| Formula | Space group | Case | Theory | Remark | Result |
|---|---|---|---|---|---|
| MgCdZn3S5 | R3m, No. 160 | - | r2SCAN meta-GGA | - | lattice constant a 3.907 Å; lattice constant c 48.33 Å; density 3.846 g/cm³; mean distance to the nearest neighbour 2.364 Å |
| Mg3Zn4S7 | R3m | - | DFT (PBEsol) | without LO-TO splitting | top optical phonon 412 cm-1 |
| CaZn2TeO6 | R3, No. 146 | - | GAM | - | mean electronic relative permittivity 3.865; long-wavelength refractive index (mean over directions) 1.966; birefringence (extraordinary less ordinary index) -0.034 |
| Y3Fe2Cd | P4/mmm | on the lattice of Y3Fe2Zn | HSE06 hybrid DFT | - | density of states within about 0.2 eV of the Fermi level 0.439 states/eV per atom; spin polarisation near the Fermi level 10.76 %; largest spin moment on one atom 3.397 μB |